DFT results

PBE+D3 run on Ga₂SeS, sheet (remark: doubtful) finished: electron affinity = 4.02 eV
LAK run on Bi₃SbTe₆, sheet (remark: doubtful) finished: electron affinity = 4.03 eV
PBEsol run on WMoS4, sheet, +1% uniaxial strain in its plane, at right angles to a shortest lattice vector finished: electron affinity = 4.11 eV
HSEsol run on Zr₃S₅Te, sheet (remark: doubtful: the step to a band edge, which was taken from another method's bands, may not hold here) finished: electron affinity = 4.96 eV
r2SCAN run on SnMgO₂, sheet, both in-plane lattice constants changed by +1% finished: electron affinity = 2.78 eV
LDA run on GeSe, sheet, -3% biaxial strain in its plane finished: electron affinity = 3.55 eV
PBE run on SnPbSSe, sheet (remark: doubtful) finished: electron affinity = 2.82 eV
PBEsol run on Bi3SbSe6, sheet, +1% uniaxial strain in its plane, at right angles to a shortest lattice vector finished: electron affinity = 5.15 eV
HSE06 run on HfSSe, sheet (remark: doubtful) finished: electron affinity = 4.74 eV
PBE run on GaS, sheet finished: electron affinity = 3.78 eV
PBEsol run on CdSn₃O₄, sheet, with the lattice vectors of MgSn₃O₄ (remark: doubtful) finished: electron affinity = 3.88 eV
PBE+D3(BJ) run on Bi₃Sb₃SeS₂Te₆, sheet, both in-plane lattice constants changed by +0.8% (remark: doubtful) finished: electron affinity = 4.27 eV
PBE run on ZrSn₂PtSe₈, sheet finished: electron affinity = 5.50 eV
PBEsol run on CdBr₂, sheet finished: electron affinity = 3.84 eV
PBEsol run on Cu₂WS₄, sheet finished: electron affinity = 4.08 eV
LDA run on GeSb₂Se₄, sheet (remark: doubtful) finished: electron affinity = 5.09 eV
MS2 run on Bi₂Te₃, sheet, both in-plane lattice constants changed by -0.5% finished: electron affinity = 4.32 eV
PBE run on CoIrCl₆, sheet, both in-plane lattice constants changed by +2.25% finished: electron affinity = 5.45 eV
PBE run on TaRhSe₄, sheet finished: electron affinity = 4.93 eV
LAK run on Sn₃Se₅S, sheet, both in-plane lattice constants changed by +1% (remark: doubtful) finished: electron affinity = 5.21 eV
HSE06 run on HfS₂, sheet finished: electron affinity = 4.88 eV
PBE run on InCl₃, sheet, with the lattice vectors of InBr₃ finished: electron affinity = 5.03 eV
SCAN run on Sb₄S₃SeTe₂, sheet, uniaxial strain of +2% parallel to the shortest primitive vector (remark: doubtful) finished: electron affinity = 4.67 eV
r2SCAN run on CoCl₂, sheet, uniaxially strained in-plane by +2%, normal to a shortest lattice vector, remaining dimensions unchanged finished: electron affinity = 5.44 eV
PBE+D4 run on As₂S₃, sheet, uniaxial ΔL/L0 = -1% along the in-plane direction orthogonal to a shortest lattice vector finished: electron affinity = 3.76 eV
LDA run on SnSb₂Te₄, sheet, both in-plane lattice constants changed by +1.5% finished: electron affinity = 4.50 eV
PBEsol run on BaSb₂Te₄, sheet finished: electron affinity = 4.55 eV
revPBE+SOC run on Zn₂PBr, sheet, uniaxial strain of +0.75% parallel to the shortest primitive vector (remark: doubtful) finished: electron affinity = 3.75 eV
HSE06@PBE run on GaSe, sheet, both in-plane lattice constants changed by -1.2% finished: electron affinity = 3.15 eV
revPBE run on NiCl₂, sheet finished: electron affinity = 5.23 eV
LDA run on GeO, sheet finished: electron affinity = 3.14 eV
PBEsol run on HfSn₂Se₆, sheet, both in-plane lattice constants changed by +0.75% finished: electron affinity = 5.60 eV